* BaTiSi2O7 (P4bm): r2SCAN B0 119 GPa
* potassium tantalum telluride KTaTe2 (P63/mmc), temperature: 300, mass of: K, mass: 23.0: Boltzmann equation in PET-MAD, on a structure that the potential relaxed and DFT didn't, with K's mass set to 23 relative coherence contribution to the lattice thermal conductivity at 300 K (BTE, machine-learned potential, mass of one element modified) 4.12 %, 4ph share of the total scattering rate of heat-carrying phonons at 300 K (phonon BTE with an ML potential, mass substitution on one element) 8.3 %, mean free path above which phonons carry half of the heat at 300 K (Boltzmann transport equation, machine-learned potential, altered mass for one element) 22.1 nm, lattice thermal conductivity along the a axis at 300 K from the Boltzmann transport equation using a machine learning interatomic potential, with the mass of one element altered 4.28 W/m·K, κph,b (300 K, BTE with an ML potential, modified mass for one atomic species) 4.28 W/m·K, lattice thermal conductivity along the c axis at 300 K (BTE, machine-learning potential) with the atomic mass of one element changed 2.17 W/m·K
* Sb2 Se2 Te1 (R3m), temperature: 600, bands: hse06, carriers: electrons, doping: 19: r2SCAN's bands fitted to HSE06's (with spin-orbit coupling) SOC-included HSE06 gap of the input bands 0.14 eV
* cesium strontium tin oxide Cs2SrSnO3 (P21/m): r2SCAN calculated energy band gap 2.47 eV